| Compound | Space group | Method | States at Fermi level [per eV per atom] |
|---|---|---|---|
| titanium tritelluride (TiTe3) | P21/m | rev-vdW-DF2 | 0.397 |